Formula & Space group & Method & Refractive index at 589 nm (across c) & Refractive index at 589 nm (along c) \\
\hline
Ba$_{2}$BiCoO$_{6}$ & I4/mmm, no. 139 & r2SCAN+U shifted to the HSE06 gap & 3.04 & 3.07 \\